Task: estimate the PBEsol result for ZrTiNiSi3 in No. 38.
Answer: elastic Debye temperature 433.5 K

Task: estimate the PBEsol result for ZrHfRu in No. 107.
Answer: bulk modulus 155 GPa